Computed values

1. NdAsS [Pnma]: r2SCAN+rVV10 crystallographic density D$_{x}$ 6.16 g/cm³, N(E$_{F}$) 0.014 per eV per atom
2. cubic LuScPd$_{2}$ [Fm$\bar{3}$m]: r2SCAN meta-GGA bulk modulus K 115 GPa
3. CdCoS2 [Pna21], (100) surface, slab: large: the study of adsorption in HSE06 (starting from r2SCAN+rVV10's structures) ΔE$_{ads}$(H$_{2}$O) at the HSE06 level -0.66 eV
4. orthorhombic LiMg$_{4}$RhF$_{12}$ [Cmm2], (100) surface plane: r2SCAN meta-GGA surface energy γ 0.80 J m⁻²
5. orthorhombic Mg$_{2}$Sc$_{2}$O$_{5}$ [Pbam]: HSE06 hybrid DFT calculated energy gap 3.75 eV
6. MnGaAl3 [Imma], neutral Mn vacancy, Mn-rich: r2SCAN meta-GGA formation enthalpy 1.44 eV
7. tetragonal CsPt$_{5}$Ga$_{8}$ [P4/mmm]: r2SCAN meta-GGA enthalpy of formation -0.55 eV atom⁻¹
8. Ba3CrO5 [I4/mcm]: r2SCAN+U bulk modulus K 78 GPa
9. orthorhombic MoGaB [Cmcm], (170) surface plane: r2SCAN meta-GGA surface energy γ 1.77 J m⁻²
10. triclinic K$_{2}$MoSi$_{3}$O$_{9}$ [P$\bar{1}$]: r2SCAN+U bulk modulus K 76 GPa
11. orthorhombic ZnIBr [Pmmn]: HSE06 hybrid DFT calculated minimum direct band gap 3.21 eV, calculated band-gap energy (incl. SOC) 3.05 eV
12. orthorhombic Be$_{4}$Al$_{2}$O$_{7}$ [C222$_{1}$]: r2SCAN meta-GGA calculated energy gap 6.83 eV
13. scheelite-type LuVO4 [I41/a], (123) surface: r2SCAN meta-GGA surface energy γ 1.10 J m⁻²
14. tetragonal MnFe$_{3}$ [P4/mmm]: r2SCAN meta-GGA magnetization M 0.00 μB per atom
15. Mg2NiO4 [Cmmm]: HSE06 hybrid DFT calculated minimum direct band gap 3.33 eV, crystallographic density D$_{x}$ 4.08 g/cm³, formation energy with respect to competing phases 59 meV per atom
16. triclinic WTe$_{2}$S$_{2}$O$_{15}$ [P$\bar{1}$]: r2SCAN+D4 crystallographic density D$_{x}$ 4.93 g/cm³